Calculated properties

Q: What does r2SCAN+rVV10 give for orthorhombic CuBe₄BTe₆ in C222?
A: The magnetic moment is 0.00 μB per atom.

Task: estimate the r²SCAN result for PrCoGe in P4/nmm (remark: 4f moments left out).
Answer: magnetic moment 0.00 μB per atom